DFT results

formula; space group; functional; result
Sr4Mg; I4/mmm; r²SCAN; volume 49.1 Å^3/atom
Y4SiN3; P6_3/mmc, No. 194; r²SCAN; "C11 253 GPa; C12 72.8 GPa; C13 75.7 GPa; C33 263 GPa; C44 97.2 GPa"
C9H11N3O2S; P-1, No. 2; HSE; theoretical energy gap 2.80 eV
Zr3Se4; C2/m; r²SCAN; "energy above the hull (EAH) 55 meV per atom; atomization energy per atom 5.41 eV/atom; density ρ 6.12 g/cm^3"